DFT results

FeMnSrP2 (I-4m2) by r²SCAN -> size of the Mn NMR quadrupolar coupling C_Q 28.4 MHz, highest ν_NQR(Mn) 8.51 MHz, EFG V_zz (Fe) 1.50 ×10²¹ V/m², η_Q(Fe) 0.00, EFG V_zz (P) 0.85 ×10²¹ V/m², η_Q(P) 0.21
C17H14O2 (Cc) by r²SCAN+rVV10 -> DOS effective mass m_d* of the conduction band 6.0 m_0, effective density of states for electrons at T = 300 K 3.7e+20 cm⁻³, gap to the next-higher conduction band 0.04 eV, hole mass 6.3 m_0, m*_DOS,h 6.9 m_0, effective density of states in the valence band at 300 K 4.6e+20 cm⁻³
PdAs2O6 (P-31m) by r²SCAN -> size of the O NMR quadrupolar coupling C_Q 8.48 MHz, highest ν_NQR(O) 2.47 MHz
Mn2In2O7 (Fd-3m) by r²SCAN+U -> μ_Mn 2.68 μ_B
OsPbO3 (Fd-3m) by r²SCAN -> mean atoms-in-molecules (AIM) basin volume for Pb 24.0 Å3, mean atoms-in-molecules (AIM) basin volume for Os 11.2 Å3, mean atoms-in-molecules (AIM) basin volume for O 11.3 Å3
V3RbCs2F12 (P-1) by r²SCAN+U -> cell volume per atom 17.1 Å³ per atom
AlFe4Si3 (P4/mmm) by r²SCAN -> nearest-neighbour Fe–Si distance 2.36 Å, nearest-neighbour Fe–Al distance 2.40 Å
brownmillerite-type Co2La2O5 by r²SCAN+U shifted to the HSE06 gap -> direct absorption edge (α = 1 μm⁻¹) 3.80 eV, calculated optical absorption onset relative to E_g 0.52 eV, direct absorption edge (α = 10 μm⁻¹) 4.16 eV, direct contribution to the absorption coefficient at 589 nm 0.00 per μm, photovoltaic efficiency limit of a 0.5 μm film from direct optical transitions 0.5 %